| Crystal | Space group | Theory | Result |
|---|---|---|---|
| VBr2 | R-3m | r²SCAN+U+rVV10 | energy separation to the next valence band of the same spin 0.00 eV |
| C12H14N2O3S | P-1 | r²SCAN+rVV10 | hole effective mass along the c axis 12 m_e |
| Pt14PdRh | Amm2, No. 38 | r2SCAN | orbital-resolved DOS at EF for Rh 4d (eV⁻¹ per Rh atom) 1.75; orbital-resolved DOS at EF for Pd 4d (eV⁻¹ per Pd atom) 1.22; orbital-resolved DOS at EF for Pt 5d (eV⁻¹ per Pt atom) 1.45 |
| TiSc2N3 | I4/mmm, No. 139 | r2SCAN | bare conduction-electron plasma energy Ep 4.99 eV; first (lowest) plasmon energy 1.58 eV; width of the transparency window above the plasmon 0.00 eV; absorptance averaged over the solar spectrum in the opaque limit 55 %; luminous transmittance of a 10 nm thick film 70 %; hyperbolic bandwidth 0.00 eV |